Calculated properties

r2SCAN with HSE06 band edges run on ternary skutterudite Ge3Ir2S3, substitutional P on the S site, 18f site at (0.05, 0.6, 0.1) finished: ε(0/−) − Ev = 0.01 eV, Ec − ε(0/−) = 1.58 eV